compound & space group & case & functional & remark & result \\
\hline
α-cristobalite SiO$_{2}$(101) surface with 4.9 single silanol groups per nm² & - & band of the rock of CH2 bonded to C and Si (mixed with the antisymmetric Si-O stretch of O bonded to C and Si; the higher in wavenumber of 2 such; one mode per cell) at the reacting site after the step O-H* + Si(nPr)(OMe)3 → O-Si(nPr)(OMe)2* + MeOH, 1.6 nm² surface cell & GGA-PBEsol & such values missed their lab check in r2SCAN+rVV10; the product may have lower forms & harmonic wavenumber 795 cm-1 \\
Si(110) surface with all other sites capped by H & - & band of the scissor of SiH2 bonded to two Si (one mode per cell) at the reacting site after the step Si2H6(g) → Si2H5* + H* (at two bonded surface atoms (bare Si and bare Si)), 1.3 nm² surface cell & GGA-PBEsol & the product may have lower forms & harmonic wavenumber 855 cm-1 \\
hydroxylated ($\bar{1}$11) surface of monoclinic HfO$_{2}$ with 2.3 terminal OH/nm² and 2.3 bridging OH/nm² & - & band of the O-H stretch of hydrogen-bonded OH bonded to two Hf (3 modes per cell) at the reacting site before the step O-H* + HfI4 → O-HfI3* + HI, 1.3 nm² surface cell & GGA-PBEsol & such values missed their lab check in r2SCAN+rVV10 & harmonic wavenumber (intensity-weighted mean) 2682 cm-1 \\
4H-SiC & P63mc & interstitial C next to interstitial H, 4H polytype, charge -1, C1 symmetry, local vibrational mode: the 2nd highest of 7 found about its light atoms, a bend or wag of H across its bond to C & PBEsol at r2SCAN's lattice & further local modes may be missing & harmonic wavenumber 1382 cm-1 \\
beta-Si$_{3}$N$_{4}$ & - & $\mathrm{Ge_{Si}}$-$\mathrm{C_{Si}}$, charge -2, C1 symmetry, local vibrational mode: the 2nd highest of 2 found about its light atoms, mostly of atoms other than the defect's C, in a phonon gap & r²SCAN & its lab check passed, but had no case like this; further local modes may be missing; may lie within the host's longitudinal optical band & harmonic wavenumber 754 cm-1 \\
Ge(110) surface with all other sites capped by H & - & band of the rock of CH3 bonded to Si (mixed with the wag of SiH2 bonded to C and Ge; 2 modes per cell) at the reacting site after the step SiH3CH3(g) → SiH2CH3* + H* (at two bonded surface atoms (bare Ge and bare Ge)), 1.4 nm² surface cell & rev-vdW-DF2 & the product may have lower forms & harmonic wavenumber (intensity-weighted mean) 834 cm-1 \\
saturated AlN(10$\bar{1}$0) with one Al–NH$_{2}$ bond per topmost Al and one N–H bond per topmost N & - & band of the antisymmetric N-H stretch of weakly hydrogen-bonded NH2 bonded to Al (6 modes per cell) at the reacting site before the step N-H* + MoO2Cl2 → N-MoO2Cl* + HCl, 0.9 nm² surface cell & GGA-PBEsol & - & harmonic wavenumber (intensity-weighted mean) 3467 cm-1 \\